First-principles data

K$_{2}$H$_{2}$S (#139) by DSH -> theoretical electronic band gap 6.0 eV
In$_{3}$NPAs (#156) by SCAN (remark: doubtful: it includes the strain energy of another functional's geometry) -> heat of formation -0.1 eV atom⁻¹
MoVAl6 (P4/mmm) by HSE06 -> theoretical electronic band gap 0.0 eV
TaMo$_{2}$C (#194) by HSE06 -> atomic volume 14 Å3/atom